one-shot HSE06 on r2SCAN+rVV10 orbitals and geometries gives a free-standing (-111) slab of monoclinic (P21/c) HfO2 with 5 cation layers (HCl uptake: 1 per 44 Å² per face) (remark: not checked against measurements; sensitive to the arrangement of H; the k-mesh can miss a band edge) a depth of the bulk conduction band minimum below the mean vacuum level of the two faces of 2.38 eV.
one-shot HSE06 on r2SCAN+rVV10 orbitals and geometries gives a free-standing (-111) slab of monoclinic (P21/c) ZrO2 with 5 cation layers (HF uptake: 4 per 44 Å² per face) (remark: not checked against measurements; sensitive to the arrangement of H; the k-mesh can miss a band edge) a depth of the bulk conduction band minimum below the mean vacuum level of the two faces of 2.16 eV.
one-shot HSE06 on r2SCAN+rVV10 orbitals and geometries predicts that a polar o-phase (Pca21) Hf0.5Zr0.5O2 (101) film with 4 layers of metal ions and vacuum on both sides (polar axis along c, alternating Hf and Zr planes, 1 OH⁻ adsorbed on the positive surface and 1 H⁺ on the negative surface per 37 Å² cell) (remark: not checked against measurements; sensitive to the arrangement of H; the k-mesh can miss a band edge) has an electron affinity χ of the positively poled surface, referenced to the bulk conduction band minimum of 1.22 eV and an electron affinity of the P− face measured from the bulk E_C of 1.43 eV.